DFT results

BaCa4Te2Se3 in Cm was studied in r²SCAN, where its formation energy per atom equals -2.13 eV per atom.
A neutral Si-site vacancy (site 2 of 2) in Ti10Ge3Si3 in Amm2 (32-atom supercell) was studied in r²SCAN, where its average nearest-neighbor outward relaxation at the defect site equals -0.001 Å and its largest host-atom relaxation distance equals 0.098 Å.
Within GGA-PBEsol, the (100) facet of silver vanadium fluoride AgVF6 in C2/m (film thickness 3.9 Å) is found to have a valence band maximum below the vacuum level of 7.39 eV.
A two-dimensional (2D) nanosheet of Hf2Zr2S7Se in Cm (1L nanosheet) was studied in HSE06+D3(BJ), where its conduction band minimum below the vacuum level equals 4.99 eV.
A neutral Zn-site vacancy in cadmium zinc telluride Cd2ZnTe3 in P1 (36-atom supercell) was studied in LDA, where its calculated largest gap near E_F equals 0.759 eV and its calculated HOMO-LUMO gap equals 0.000 eV.
Within WC, the (11-20) facet of barium platinum aluminum phosphide Ba2Pt6AlP in R-3m (film thickness 6.5 Å) (remark: doubtful: it includes the strain energy of another functional's geometry) is found to have an E_surf of 1.24 J/m^2.
Within HSE, an Au atom occupying a Zn lattice site in cubic ZnS (3.7% Au doping) is found to have a net μ_spin per cell of 1 μB and a maximum local spin moment of 0.267 μB.
the magnesium platinum silicide Mg2Pt3Si in R-3m was studied in HSE, where its electronic density of states near the Fermi level (within about 0.4 eV) equals 0.203 states/eV per atom.
Within PBEsol+DMFT, a Mn atom occupying a Cr lattice site (site 2 of 2) in calcium chromium selenide CaCr2Se4 in P2/m (1/8 substitution) is found to have a largest paramagnetic-state d-shell local moment at long times of 4.157 μB and a maximum equal-time d-shell moment of 4.251 μB.
The (001) surface of MnCo5Ga6 in Immm (18.0 Å film) was studied in r²SCAN, where its vacuum work function equals 4.61 eV.
An As atom occupying a Sb lattice site (next to 4 Ga) in indium gallium antimonide InGa3Sb4 in Pmm2 (1/16 substitution) was studied in r²SCAN, where its cell length a equals 4.383 Å, its cell parameter along the b axis equals 8.787 Å, its lattice constant c equals 6.212 Å, its ⟨d_NN⟩ (dopant site, 4-fold coordination) equals 2.525 Å and its atomic volume change ΔΩ/Ω_0 equals -1.398 %.
A two-dimensional (2D) nanosheet of NbSe2Cl2 in P-1 (N = 2 layers) was studied in HSE12s, where its calculated smallest valence-to-conduction band gap at the same k-point equals 2.046 eV.
the yttrium scandium gallium selenide Y3Sc2GaSe6 in Cm was studied in r²SCAN, where its S-wave velocity of the polycrystalline material equals 2.764 km s⁻¹ and its Debye temperature (elastic) equals 320.6 K.
Pb substituting for Sn in Na2CdSnBr6 in R3 (1 in 4) was studied in PBE0, where its calculated largest gap near E_F equals 3.682 eV and its calculated HOMO-LUMO gap equals 3.682 eV.
Within GGA-PBEsol, Hf3TiNi4Ga2Bi2 in C2 is found to have a m_h* (harmonic average over directions) of 0.699 m0 and an E_mix (ref. Hf2Ni2GaBi and Ti2Ni2GaBi, both I-42d) of 6.447 meV/atom.
A neutral Sc antisite on the Y site (site 1 of 2) in yttrium scandium indium nitride Y2ScInN4 in Pmm2 (32-atom cell, μ_i = μ_i(pure element)) was studied in GGA-PBEsol, where its formation energy E_f equals -0.27 eV.
Within HSE, a (001) surface slab of silver tin manganese telluride AgSnMnTe3 (≈9-Å-thick layer with the outermost Te substituted by Se, indices in the ordered crystal's lattice basis) is found to have a calculated energy gap of 0.00 eV.
Within MACE-MPA-0 (machine-learned potential), Cu2Al2SeTe3 in Cm is found to have a cell volume per atom of 26.8 A^3/atom.
Within r²SCAN, a Zn atom occupying an Al lattice site in YAg8Al4 intermetallic in C2/m (1/8 substitution) is found to have a substitution energy of 0.22 eV.
Within MS0, a Ti atom occupying an In lattice site in CuAl2-type AgIn2 (1/16 substitution) (remark: doubtful: it includes the strain energy of another functional's geometry) is found to have a substitution energy of 0.32 eV.
Ba2ZrTiO6 in Fm-3m was studied in r²SCAN, where its cell length a equals 8.190 Å.
Within PBEsol+SOC, an As atom occupying a Se lattice site in a sheet of Th2S2SeH2 (1/4 substitution) (remark: doubtful: the moment doesn't fit the electron count, so bands are partly filled on this k-mesh) is found to have a net μ_spin per cell of 0.796 μB, a maximum local spin moment of 0.142 μB and a maximum absolute local orbital moment of 0.021 μB.
Within HSE, the (110) surface of Y2RuCo in Fm-3m (7.1 Å film) (remark: doubtful) is found to have a vacuum work function of 3.49 eV.
Measurements on Bi2GeO5 (orthorhombic, Cmc21) find an optical gap of 3.35 eV (powder, nanostructure, from absorption edge near 370 nm, nanosheet microflowers, UV-vis diffuse reflectance). Bi2GeO5 in Cmc2_1 was studied in GW (G0W0 from HSE06), where its calculated energy gap equals 4.09 eV.
The (001) facet of PdAuCu3 intermetallic in C2/c (film thickness 6.5 Å) was studied in GGA-PBEsol, where its vacuum work function equals 5.08 eV.
A (100) surface slab of NbNi8 intermetallic (slab thickness ca. 11 Å, Miller indices {110} referred to the underlying cubic lattice) was studied in GGA-PBEsol, where its vacuum work function equals 4.86 eV.
A Zn atom occupying a Hg lattice site (site 1 of 3) in Cd5Hg3Se4Te4 in Pm (1/6 substitution) was studied in LDA (remark: doubtful: it includes the strain energy of another functional's geometry), where its substitution energy equals -0.65 eV.
the barium nickel silicide BaNiSi in P4/nmm was studied in r²SCAN, where its electronic density of states near the Fermi level (within about 0.2 eV) equals 0.647 states/eV per atom.
LiBeSb in Cmc21 was studied in r²SCAN, where its calculated largest gap near E_F equals 1.123 eV and its calculated HOMO-LUMO gap equals 1.123 eV.
Within MS-PBEl, the (110) facet of MoIr2Al intermetallic in P4/mmm (film thickness 8.0 Å) is found to have an electronic density of states near the Fermi level (within about 0.2 eV) of 0.720 states/eV per atom.
Within r²SCAN, ScIn3Al3N7 in Cm is found to have a cell volume per atom of 13.0 A^3/atom.
Within r2SCAN+D4, the (010) facet of Ga3P2As in Cc (film thickness 17.5 Å) is found to have a calculated smallest valence-to-conduction band gap at the same k-point of 1.641 eV.